Calculated properties

Hf3Rh4Zn [R-3m] by r2SCAN => absorption of a small sphere in water (400 to 700 nm) 12 μm²/μm³, absorption of a small sphere in water (700 to 1350 nm) 9.5 μm²/μm³